Calculated properties

Q: What does PBEsol give for Mn3N (P6322) (remark: not the ground state)?
A: The magnetic moment is 0.63 μ_B/atom.

Q: What does PET-OMAD-S (machine-learned potential) give for BaYAuTe3 (P21/m)?
A: The lowest Γ-point phonon frequency excluding acoustic modes (imaginary reported as negative) is 31.74 cm-1.